DFT results

WC run on cubic ordered Ta0.25Nb0.75 (Fm-3m) (remark: doubtful: it includes the strain energy of another functional's geometry) finished: energy of mixing from Nb and Ta in the Im-3m structure = -1.155 meV/atom
r2SCAN meta-GGA run on TaNb (Pm-3m) (remark: doubtful: it includes the strain energy of another functional's geometry) finished: energy of mixing from Nb and Ta in the Im-3m structure = 2.272 meV/atom